First-principles data

According to rev-vdW-DF2, the surface reaction RuO4_ads → RuO3_ads + O_ads on Ru(0001) with 7.9 × 10¹⁴ cm⁻² of preadsorbed CO (1.02 nm² cell) has a Ru–O distance in the transition state, breaking bond of 2.28 Å, a magnitude of the imaginary frequency at the transition state in the rigid-slab approximation of 81 1/cm, a total net Bader charge of the adsorbed species in the TS geometry of -2.08 e and a ZPVE correction to the forward barrier height of -0.02 eV.